First-principles data

When HfNiAl (P-62m) is calculated with DFT-r2SCAN, the interband ε2 (0.5 eV) is 7.3, the interband ε2 (0.75 eV) is 31, the interband ε2 (1 eV) is 31, the interband ε2 (1.25 eV) is 29, the interband ε2 (1.5 eV) is 32 and the interband ε2 (2 eV) is 30.
We ran r2SCAN+rVV10 on C8H16Cu4I4S4 (P4/n) and found that its electron mass (in the ab plane) is 0.48 m_e and its electron mass (along c) is 2.2 m_e.
When CsLaMgSe3 (Cmcm) is calculated with r2SCAN+rVV10, the formation energy is -1.86 eV/atom.
We ran r2SCAN+rVV10 on Ca3LaY2Te6 (C2/m) and found that its volume is 30.9 Å³/atom.
When Sr2Pd3CuSb4 (P-4m2) is calculated with DFT-r2SCAN, the formation energy is -0.75 eV/atom.
When La2Pt6Si (C2/m) is calculated with DFT-r2SCAN, the formation energy is -1.08 eV/atom.
We ran r2SCAN+rVV10 on Ho2Te5O13 (P-1) and found that its formation energy is -1.93 eV/atom.
We ran DFT-r2SCAN on AgAu3 (Cmmm) and found that its permittivity at 633 nm (ε1) is -12 and its permittivity at 633 nm (ε2) is 1.5.